Calculated properties

Na2CaMnF6 in R3 by r2SCAN+U → saturation magnetic polarisation J_s 0.42 T
orthorhombic Zr6MnFe in Amm2 by r2SCAN meta-GGA → saturation magnetic polarisation J_s 0.24 T, Fermi-level spin polarization -10 %
TiCr2Co9 in R3m by r2SCAN meta-GGA → saturation magnetic polarisation J_s 0.45 T, Fermi-level spin polarization -69 %
Co2Rh5Pt2 in C2/m by r2SCAN meta-GGA → saturation magnetic polarisation J_s 0.74 T, Fermi-level spin polarization -8 %
PuAgSn in P63/mmc by r2SCAN meta-GGA → saturation magnetic polarisation J_s 0.95 T, Fermi-level spin polarization 71 %
CaRh2RuO6 in R3 by r2SCAN meta-GGA → saturation magnetic polarisation J_s 0.21 T
cubic CeEuF6 in Fm-3m by r2SCAN meta-GGA → saturation magnetic polarisation J_s 0.43 T, Fermi-level spin polarization 100 %
K2NaPuBr6 in P21/c by r2SCAN+U → saturation magnetic polarisation J_s 0.17 T
hexagonal Y10PdAl3 in P63/mmc by r2SCAN meta-GGA → saturation magnetic polarisation J_s 0.068 T, Fermi-level spin polarization 9 %
monoclinic Ni2Rh in C2/c by r2SCAN meta-GGA → saturation magnetic polarisation J_s 0.85 T, Fermi-level spin polarization -61 %
hexagonal Sc3Zr3IrTe2 in P-62m by r2SCAN meta-GGA → saturation magnetic polarisation J_s 0.042 T, Fermi-level spin polarization 27 %
CoNi8 in I4/mmm by r2SCAN meta-GGA → saturation magnetic polarisation J_s 0.92 T, Fermi-level spin polarization -71 %
tetragonal Ni15PtAl4 in P4/mmm by r2SCAN meta-GGA → saturation magnetic polarisation J_s 0.33 T, Fermi-level spin polarization -65 %
monoclinic Gd(SeO4)Cl in C2/m by r2SCAN meta-GGA → saturation magnetic polarisation J_s 0.71 T
monoclinic Ni3Pt2Cu2 in C2/m by r2SCAN meta-GGA → saturation magnetic polarisation J_s 0.35 T, Fermi-level spin polarization -69 %
monoclinic La2CoRhO6 in P21/c by r2SCAN+U → saturation magnetic polarisation J_s 0.38 T
tetragonal NiPd5Pt2 in I4/mmm by r2SCAN meta-GGA → saturation magnetic polarisation J_s 0.34 T, Fermi-level spin polarization -51 %
V5Mn4Rh in P4/mmm by r2SCAN meta-GGA → saturation magnetic polarisation J_s 0.033 T, Fermi-level spin polarization -2 %
trigonal NaAgNpCl6 in P-31c by r2SCAN+U → saturation magnetic polarisation J_s 0.14 T
Cu3Au-type Sc3In by r2SCAN meta-GGA → saturation magnetic polarisation J_s 0.24 T, Fermi-level spin polarization 72 %; vs observed: Sc3In (P63/mmc): saturation moment per atom 0.0338 μB
rhombohedral Eu3US6 in R-3 by r2SCAN+rVV10 → saturation magnetic polarisation J_s 0.89 T, Fermi-level spin polarization 100 %
monoclinic Co3RhAs4 in Pm by r2SCAN meta-GGA → saturation magnetic polarisation J_s 0.14 T, Fermi-level spin polarization 39 %
tetragonal SrMg30MnO32 in P4/mmm by r2SCAN+U → saturation magnetic polarisation J_s 0.094 T
C12H16N2NiO8 in P-1 by r2SCAN+rVV10 → saturation magnetic polarisation J_s 0.071 T